| Crystal | Symmetry | Method | Result |
|---|---|---|---|
| monoclinic TiSeO3F2 | P2_1/c | r2SCAN+rVV10 shifted to the HSE06 gap | direct optical absorption onset E_onset at 1 μm⁻¹ 4.46 eV; computed absorption onset energy minus bandgap 0.03 eV; direct optical absorption onset E_onset at 10 μm⁻¹ 4.82 eV; 589 nm absorption coefficient due to k-conserving transitions 0.00 per μm; photovoltaic efficiency limit of a 0.5 μm film from direct optical transitions 0.0 % |
| monoclinic Ir2ZnAl8 | C2/m | r²SCAN | compression modulus 135 GPa |
| tetragonal Ni4Pt | I4/m | HSE06 | computed VBM–CBM gap 0.00 eV |
| Sc3ZrRu | C2/m | r²SCAN | V/N 21.5 Å³/atom |
| orthorhombic ZrNb2Ru3 | Cmmm | r²SCAN | CIELAB lightness L* 79; redness (a*) -1; b* value -3; metric chroma C*ab 3 |
| rhombohedral K3Tm3ZrS8 | R-3m | r2SCAN+rVV10 | magnitude of CQ(Zr) 5.03 MHz; maximum zirconium nuclear quadrupole resonance (NQR) frequency 1.51 MHz |
| monoclinic Rb2K2RuO4 | C2/m | r²SCAN | Pugh ratio (K/G) 2.85; longitudinal elastic wave velocity (vl) 3.65 km/s; shear sound velocity 1.78 km/s; average speed of sound 2.00 km/s; θ_Debye 219 K; minimum lattice thermal conductivity κ_min 0.54 W/m·K |
| Sr3FeGe2O9 | P-3m1 | r2SCAN+U | bare conduction-electron plasma energy Ep 1.50 eV; smallest principal Drude plasma energy ħω_p 0.96 eV; lowest plasmon frequency 1.48 eV; optical transparency window width ΔE above the plasmon 0.00 eV; solar-weighted absorptance of an optically thick sample 79 %; light transmittance τv of a 10 nm layer 89 % |